Computed values

With r2SCAN+U, we obtain for orthorhombic CaVO3 (space group Pnma) a net magnetic moment μ of 0.00 μB/atom.
Calculations on EuSnP (space group P4/nmm) with r2SCAN+rVV10 yield a net magnetic moment μ of 2.24 μB/atom.